tetragonal Pd₆GaTe (No. 123) by r2SCAN => computed energy band gap 0.0 eV
trigonal SrZr(AsO₄)₂ (No. 164) by HSE06 => computed energy band gap 5.3 eV
Mg2VGa3 (Cmcm) by r2SCAN => computed energy band gap 0.0 eV
Ti2ON2 (P1) by r2SCAN => computed energy band gap 1.3 eV
monoclinic terbium oxyhydroxide by r2SCAN (remark: 4f levels left out) => computed energy band gap 4.6 eV
cubic Ca₂AuBi (No. 225) by HSE06 => computed energy band gap 0.0 eV
rhombohedral SrY₂Ni₉ (No. 166) by r2SCAN => computed energy band gap 0.0 eV
VWTe4 (Cm) by HSE06 => computed energy band gap 0.0 eV
monoclinic Na₃NpF₇ (No. 8) by HSE06 => computed energy band gap 4.2 eV
tetragonal K₂TlVTe₄ (No. 121) by HSE06 => computed energy band gap 1.5 eV
orthorhombic CsLiFeS₂ (No. 67) by HSE06 => computed energy band gap 2.1 eV
RbAsSe3 (P21) by HSE06 => computed energy band gap 1.9 eV